Relaxed structures from a DFT study of Br on Sb's site in Al2SbAs (P-4m2)

They can include metastable forms and reference structures, such as a clean host or a free molecule. Learned potentials proposed many of the starting structures, and made any amorphous part.

A periodic cell (Al24As12BrSb11), relaxed in DD-RSH-CAM:
48
Lattice="-4.1789 -8.3578 -5.9181 4.1789 -8.3578 5.9181 -8.3578 4.1789 5.9181" pbc="T T T"
Br -4.19 -8.326 -4.96
Al -4.181 -6.091 -3.951
As -2.016 -10.477 -2.821
As -6.365 -6.208 -2.848
As -2.019 -6.201 -2.814
Al -6.304 -8.34 -1.558
Al -2.039 -12.609 -1.539
Al -2.085 -8.34 -1.517
Al -6.537 -4.125 -1.494
Al -2.163 -4.097 -1.501
Sb -8.853 -4.162 -0.136
Sb -4.16 -12.559 0.017
Sb -4.205 -8.345 0.032
Sb -4.337 -4.156 0.025
Sb -0.018 -4.029 0.034
Al -8.442 -6.2 1.508
Al -8.439 -2.119 1.501
Al -4.188 -2.009 1.536
Al -4.168 -10.456 1.597
Al 0.004 -10.508 1.579
Al -4.205 -6.25 1.622
Al 0.006 -6.207 1.591
Al -0.004 -2.212 1.951
As -6.307 -10.445 2.869
As -6.345 -6.264 2.915
As -6.329 -2.082 2.881
As -2.076 -10.47 2.964
As -2.076 -6.277 2.962
As -2.182 -2.12 3.061
Al -6.957 -12.576 4.022
Al 2.782 -8.389 4.053
Al -6.225 -8.389 4.244
Al -6.349 0.018 4.23
Al -1.853 -8.379 4.316
Al -6.286 -4.167 4.266
Al -2.11 -4.229 4.376
Sb 0.436 -8.377 5.747
Sb -4.068 -8.417 5.779
Sb -4.272 0.046 5.849
Sb -8.274 -8.489 5.938
Sb -4.228 -4.203 5.92
Sb -8.329 -4.171 5.953
Al -4.201 -6.381 7.406
Al 0.038 -6.362 7.424
Al -4.201 -2.032 7.421
As -2.105 -6.325 8.73
As -6.246 -6.328 8.82
As -6.237 -2.062 8.831

A periodic cell (Al24As12BrSb11, charge +1, atomic moments summing to 0.3 μB), relaxed in r2SCAN+rVV10:
48
Lattice="-4.1789 -8.3578 -5.9181 4.1789 -8.3578 5.9181 -8.3578 4.1789 5.9181" pbc="T T T"
Al -4.163 -6.441 -4.107
As -2.032 -10.446 -2.869
As -6.317 -6.285 -2.906
As -2.029 -6.258 -2.871
Al -2.053 -12.582 -1.558
Al -6.298 -8.359 -1.551
Al -6.338 -4.173 -1.573
Al -2.055 -8.35 -1.534
Al -2.106 -4.148 -1.533
Sb -4.164 -12.543 -0.008
Sb 0.027 -8.37 0.049
Sb -4.182 -8.349 0.006
Sb -8.472 -4.18 0.027
Sb -4.233 -4.196 0.021
Sb 0.024 -12.76 0.058
Sb -0.015 -3.985 0.066
Al -0.017 -10.55 1.553
Al -4.153 -10.444 1.568
Al -8.367 -6.283 1.612
Al -4.194 -6.279 1.62
Al -0.022 -6.194 1.56
Al -8.365 -2.069 1.6
Al -4.198 -2.103 1.604
Al 0.015 -1.936 1.803
As -2.08 -10.475 2.949
As -6.265 -10.426 2.895
As -6.286 -6.288 2.979
As -2.083 -6.269 2.952
As -6.287 -2.08 2.97
As -2.137 -2.069 2.999
Al -6.169 -12.553 4.097
Al 1.982 -8.384 4.078
Al -6.267 -8.387 4.336
Al -2.017 -8.372 4.287
Al -6.285 -4.184 4.313
Al -2.081 -4.194 4.316
Al -6.306 0.008 4.34
Sb -4.13 -8.383 5.875
Sb 0.099 -8.383 5.906
Sb -4.184 -4.189 5.891
Sb -4.212 0.009 5.926
Al -4.177 -6.294 7.446
Al 0.026 -6.28 7.475
Al -4.185 -2.096 7.465
As -6.268 -6.339 8.803
As -2.083 -6.325 8.803
As -6.272 -2.062 8.817
Br -4.184 -4.212 11.252
